According to r2SCAN+U, MnK2Cl2F4 (I4/mmm, tetragonal) has a distance to the convex hull of 9 meV/atom and a crystal density of 2.44 g/cc.

According to r2SCAN+U, MoMn2CaRa4O12 (R3m, rhombohedral) has a distance to the convex hull of 12 meV/atom, a crystal density of 7.43 g/cc and a formation energy E_f calculated with spin–orbit coupling (SOC) of -2.664 eV atom⁻¹.